Within DFT-r2SCAN, GaTlO₃ (P6₃/mmc) is found to have a magnetic moment per atom of 0.00 μB per atom. Within r2SCAN+U, AlMn₂O₂F₃ (Pca2₁) is found to have a crystallographic density D_x of 4.07 g/cm^3 and an energy relative to competing phases of 43 meV atom⁻¹. In₆B (P3̄m1) was studied in DFT-r2SCAN, where its crystallographic density D_x equals 7.01 g/cm^3, its cohesive energy per atom equals 2.88 eV atom⁻¹ and its density of states at the Fermi level equals 0.38 per eV per atom. Rb2SrMn4P4 (I4/mmm) was studied in r2SCAN+rVV10, where its volume per atom equals 21.9 A^3/atom. Within r2SCAN+rVV10, Sn₃O₅Te (Pca2₁) is found to have a crystallographic density D_x of 6.33 g/cm^3, an energy relative to competing phases of 57 meV atom⁻¹, a cohesive energy per atom of 4.62 eV atom⁻¹ and a density of states at the Fermi level of 0.00 per eV per atom. Within r2SCAN+rVV10, HgAlSiSb3 (C2221) is found to have a volume per atom of 29.6 A^3/atom. Al₂Mn (Fddd) was studied in the learned potential PET-OMATPES, at its own relaxed structure and not DFT's, where its mean atomic volume of the MLFF-optimized structure equals 14.01 A^3/atom, its E_f (MLIP energies, MLIP-relaxed geometries) equals -0.225 eV atom⁻¹ and its formation energy with respect to competing phases, with relaxations and energies from the same ML interatomic potential equals 67 meV atom⁻¹. Mg3B2N4 (P-6) was studied in DFT-r2SCAN, where its formation energy per atom equals -0.94 eV atom⁻¹. Be₂CON₂ (Fmm2) was studied in r2SCAN+rVV10, where its volume per atom equals 8.3 A^3/atom. Li4Cu5O10 (C2/m) was studied in DFT-r2SCAN, where its computed direct band gap equals 0.37 eV. Within r2SCAN+DMFT at 600 K with a fixed double counting, paramagnetic, MnMo₃C₂ (Pc) (double counting: fixed, bands: r2scan, kelvin: 600) is found to have a band gap of the paramagnetic state from DMFT of 0.0 eV, a DMFT persistent local moment of 1.72 Bohr magnetons and an instantaneous on-site magnetic moment m_inst (DMFT) of 2.57 Bohr magnetons. Within r2SCAN+U, TiAl₂CoO₆ (P6₃mc) is found to have a formation energy per atom of -2.94 eV atom⁻¹. Within DFT-r2SCAN, Ti2V4CoGa3 (R3m) is found to have a volume per atom of 14.2 A^3/atom. Mn3FeIr2 (Amm2) was studied in DFT-r2SCAN, where its crystallographic density D_x equals 12.38 g/cm^3, its energy relative to competing phases equals 65 meV atom⁻¹, its cohesive energy per atom equals 5.06 eV atom⁻¹ and its density of states at the Fermi level equals 0.56 per eV per atom. Within DFT-r2SCAN, IrYC₂ (Amm2) (remark: with spin-orbit coupling) is found to have an energy relative to competing phases of 106 meV atom⁻¹. Pd₂Lu (I4̄2d) was studied in the learned potential PET-MAD, at its own relaxed structure and not DFT's, where its mean atomic volume of the MLFF-optimized structure equals 18.26 A^3/atom, its E_f (MLIP energies, MLIP-relaxed geometries) equals -0.815 eV atom⁻¹ and its formation energy with respect to competing phases, with relaxations and energies from the same ML interatomic potential equals 158 meV atom⁻¹. NbV3Cr4Al4 (P-3m1) was studied in DFT-r2SCAN (remark: the magnetic order is undecided), where its largest atomic magnetic moment equals 2.96 Bohr magnetons, its saturation magnetic polarisation J_s equals 0.03 T and its magnitude of the spin polarisation of the Fermi-level density of states equals 49 %. Within DFT-r2SCAN, RhOCl (P6₃mc) is found to have a shear modulus of 19 GPa and a Young's modulus (Y) of 50 GPa. TaScF₈ (P1̄) was studied in r2SCAN+rVV10, where its volume per atom equals 11.6 A^3/atom. Within r2SCAN+U+rVV10, Ni2SnO5 (P-1) (remark: the magnetic order is undecided) is found to have a magnetic moment per atom of 0.38 μB per atom. Within DFT-r2SCAN, alpha-cristobalite SiO2 (P41212) is found to have a formation energy per atom of -3.01 eV atom⁻¹. When SiO2 (P41212) is measured, the formation enthalpy is -904.55 kJ/mol (low cristobalite (α), 298 K). Within DFT-r2SCAN, VTi₃N₄ (P6₃/mmc) is found to have a bulk elastic modulus of 275 GPa. Within DFT-r2SCAN, AlCoNa₂O₄ (P2/m) is found to have a volume per atom of 9.3 A^3/atom. Cr₇Ge (C2/m) was studied in DFT-r2SCAN, where its formation energy per atom equals 0.02 eV atom⁻¹.